Simulation summary

Ag4 La3 Mg7 (C2/m, No. 12) was studied in r2SCAN, where its compression modulus equals 49 GPa. Within r2SCAN, La2 O2 S3 Sn1 (Pnma, No. 62) is found to have an effective mass of electrons along the crystallographic b axis of 0.58 m_0, a m$_{e}$* along a of 0.66 m_0 and an electron effective mass along the c axis of 0.73 m_0. Sr2MgP2 (Ibam) was studied in r²SCAN+rVV10, where its energy offset between the first and second valence bands equals 0.21 eV. Within r²SCAN+U, double perovskite Y$_{2}$CoMnO$_{6}$ is found to have a mean Co spin moment together with the spin it induces in its surroundings of 3 μ_B and a mean Mn spin moment together with the spin it induces in its surroundings of 3 μ_B. Li2PdSb (F-43m) was studied in r2SCAN, where its Pd 4d contribution to N(E$_{F}$) in states per eV per Pd atom equals 0.35, its Sb 5s contribution to N(E$_{F}$) in states per eV per Sb atom equals 0.030 and its Sb 5p contribution to N(E$_{F}$) in states per eV per Sb atom equals 0.71. Within r²SCAN+rVV10, Be1 Te2 Zn1 (Pmn2$_{1}$, No. 31) is found to have a Be quadrupolar coupling magnitude of 0.044 MHz and a highest NQR transition frequency for Be of 0.023 MHz. Within r²SCAN+rVV10, Ag2 Br4 Cs1 Tl1 (I222, No. 23) is found to have an electron effective mass along the c axis of 1.2 m_0, an effective mass of electrons along the crystallographic b axis of 1.2 m_0 and a m$_{e}$* along a of 1.5 m_0. Within r²SCAN+U+rVV10 shifted to the HSE06 gap, Cl4 Mn1 Tl2 (P2$_{1}$/m, No. 11) is found to have a direct optical absorption onset E$_{onset}$ at 1 μm⁻¹ of 4.54 eV, a computed E$_{onset}$ − E$_{g}$ of 0.20 eV, a direct optical absorption onset E$_{onset}$ at 10 μm⁻¹ of 4.89 eV, a direct contribution to the absorption coefficient at 589 nm of 0.00 per μm and an ideal solar cell efficiency for a 0.5 μm thick absorber with direct absorption only of 0.0 %.